Computed values

Ni-doped antipolar orthorhombic Pbca HfO2 with 3.12% Ni on the cation sites and 1.56% charge-compensating O vacancies on the O sites, σ = 0, single SQS configuration, Hf31NiO63 | r2SCAN+rVV10 | effective coordination number of nickel: 5.2 | mean bond length around Ni: 2.083 Å | effective coordination number of hafnium: 6.8 | mean bond length around Hf: 2.130 Å | effective coordination number of oxygen: 3.4 | mean bond length around O: 2.127 Å
Ni-doped antipolar orthorhombic Pbca Hf0.5Zr0.5O2 with 9.38% Ni on the cation sites and 4.69% charge-compensating O vacancies on the O sites, σ = 0, single SQS configuration, Zr15Hf14Ni3O61 | r2SCAN+rVV10 (remark: an electronic state is unsure) | effective coordination number of nickel: 5.1 | mean bond length around Ni: 2.050 Å | effective coordination number of hafnium: 6.6 | mean bond length around Hf: 2.120 Å | effective coordination number of zirconium: 6.6 | mean bond length around Zr: 2.142 Å
P21/c ZrO2 with 3.12% of the cations replaced by Ni, charge-balanced by O vacancies at 1.56% site concentration, σ = 0, single SQS configuration, Zr31NiO63 | r2SCAN+rVV10 | effective coordination number of nickel: 4.9 | mean bond length around Ni: 2.056 Å | effective coordination number of zirconium: 6.6 | mean bond length around Zr: 2.138 Å | effective coordination number of oxygen: 3.4 | mean bond length around O: 2.138 Å